Computed values

LDA run on MgC₁₂, two-dimensional (2D) nanosheet finished: density of states N(E) averaged over approximately EF ± 0.2 eV = 0.140 states/eV per atom
HSE06 run on Fe₇Co in I4/mmm, No. 139 finished: calculated band gap = 0.0 eV
rev-vdW-DF2 run on Mn3PtNi2 in Pmma (remark: doubtful: it includes the strain energy of another functional's geometry) finished: heat of formation = 0.0 eV/atom
BEEF-vdW run on SnCu2SbBi2 in Cm finished: density of states N(E) averaged over approximately EF ± 0.2 eV = 0.347 states/eV per atom
MACE-MPA-0 (machine-learned potential) run on TiWAl₁₀ in P312, No. 149, +1% biaxial strain in the (0001) plane finished: strain-induced change in total energy = 2.276 meV per atom, mean biaxial stress (tension positive) = 2.302 GPa
HSE06 run on InBiV₂O₈ in I4̄, No. 82 finished: calculated band gap = 2.8 eV
HSE06+D3 run on neon in Im3̄m, No. 229 finished: calculated lowest direct bandgap = 14.62 eV [experimental value: Ne (fcc, Fm-3m): band gap = 21.7 eV]
DD-RSH-CAM run on LiO₂Br in P4₂/ncm, No. 138, -2.4% biaxial strain in the (001) plane finished: calculated lowest direct bandgap = 4.890 eV